Simulation summary

At the HSE06 level, LuTlF4 [I4/mcm, no. 140] shows a theoretical least direct gap of 4.27 eV.

According to HSE06, TlPtHfLi [F-43m, no. 216] has a theoretical least direct gap of 2.24 eV.

At the HSE06 level, TiCu2Tl2S4 [P4_2/mcm, no. 132] shows a theoretical least direct gap of 2.28 eV.

According to PBE, magnesium ditelluride [Pnnm, no. 58] has a theoretical least direct gap of 0.76 eV.

At the r2SCAN+U level, NiCa4O5 [R-3m, no. 166] shows a theoretical least direct gap of 3.57 eV.

According to HSE06, CsCoFeO4 [R3] has a theoretical least direct gap of 2.92 eV and a density of 3.73 g/cm³.

According to HSE06, Re3Te2Cl5 [I-4, no. 82] has a theoretical least direct gap of 2.26 eV.

According to r2SCANh, TiThBa2O6 [Fm-3m, no. 225] has a theoretical least direct gap of 4.32 eV, a density of 7.01 g/cm³ and an energy above competing phases of 79 meV/atom.

At the r2SCANh level, KAs2Te [P2_1/m, no. 11] shows a theoretical least direct gap of 1.73 eV, a theoretical band gap with spin-orbit coupling of 1.56 eV and a density of 4.00 g/cm³.

At the r2SCAN level, KBa2IO6 [Fm-3m] shows a theoretical least direct gap of 3.86 eV.

According to r2SCAN+U, CrNaCs2Cl6 [Fm-3m, no. 225] has a theoretical least direct gap of 2.85 eV.

At the HSE06 level, barium zinc oxysulfide [Cmcm, no. 63] shows a theoretical least direct gap of 3.69 eV.